La₅Os₃FeO₁₆ [P1̄]; PBE+U; a-axis length: 5.697 angstrom; length of lattice vector b: 5.697 angstrom; c-axis length: 10.21 angstrom
SnGe₂SeTe₂ [P3m1], -1.5% biaxial strain in the (0001) plane; PET-OMAD-S (machine-learned potential); strain energy per atom: 2.631 meV per atom; average in-plane stress (tensile positive): -0.980 GPa
YScInN3 [I4mm]; PET-OMAD-S (machine-learned potential); mean atomic volume: 12.7 Å^3/atom
ordered In₀.₇₅Ga₀.₂₅Sb [Amm2]; DFT (PBEsol); B0: 44 GPa
half-Heusler HoAuSn, +3% biaxial strain in the (001) plane; DFT (PBEsol); DOS within ~0.2 eV of EF: 1.964 states/eV per atom; avg. Fermi velocity vF: 0.964 10⁵ m/s; spin polarisation of the electronic states near the Fermi level: -85.39 %; maximum local spin moment: 3.561 μ_B; strain energy per atom: 14.84 meV per atom; average in-plane stress (tensile positive): 3.478 GPa
Pb3F5Br [Cmc21], at 4.5 GPa; DFT-LDA; hole conductivity effective mass (directional harmonic mean): 3.218 mₑ
Pt₃Cu₂Hg₃ [P4mm], +0.5% biaxial strain in the (001) plane; DFT (PBEsol); strain perpendicular to the (001) plane: -0.768 %
ordered Cd₀.₂Zn₀.₈O [R3m]; DFT (PBE); density: 5.698 g cm⁻³; nearest-neighbor distance averaged over all atoms: 2.012 angstrom; a-axis length: 3.326 angstrom; c-axis length: 41.42 angstrom; mean distance between the cadmium site and the 4 closest atoms: 2.190 angstrom